Computed values

Within HSE06, the Bi₄FeS₇(001) surface (C2/m) (terminated by S over Bi, from the bulk band edges) is found to have an ionization potential of 5.86 eV.
Within HSE06, interstitial N (Nᵢ) diffusion in rutile tin dioxide (P4₂/mnm) (triply positive) is found to have a migration barrier Em in the [0 0 1] direction of 0.69 eV.
The neutral point defect V_Sr in In₂PtSr (Cmcm) (in the strontium-rich limit) was studied in r2SCAN, where its energy of formation equals 2.59 eV.
the In₅Th₃(111) surface (Cmcm) (terminated by In over In and Th) was studied in r2SCAN, where its outward displacement of the outermost In atoms relative to the slab centre equals 0.00 angstrom.
Within r2SCAN with HSE06 band edges, the point defect C_P in Cd₂GeP₄Sn (I-4) (in the growth regime where the defect forms most readily) is found to have a defect formation energy at the valence band maximum (q = +3) of 3.88 eV, a defect formation energy at the valence band maximum (q = 0) of 3.22 eV and a defect formation energy at the valence band maximum (q = -1) of 3.25 eV.
Within r2SCAN with HSE06 band edges, the point defect Li_Mg in melilite-type barium magnesium disilicate (remark: further charges may be stable) is found to have an unpaired-spin count for q = 0 of 1 and an unpaired-spin count for q = -1 of 0.00.
Within r2SCAN, a Mg_In-Mo_In pair in bixbyite indium(III) oxide (Ia-3) (remark: at or just beyond a band edge in HSE06) is found to have an E(+/0) - E_VBM of 2.16 eV.
Within r2SCAN, the (100) surface of Nb4CoP (P4/mcc) (ending in half a plane of P over Nb) is found to have a surface formation energy of 2.31 J/m2.